Simulation summary

According to r2SCAN, substitutional vanadium on the Cu site in Cu$_2$GeO$_4$ (Fddd) (1 in 8) has a ΔE$_{sub}$ of -3.63 eV.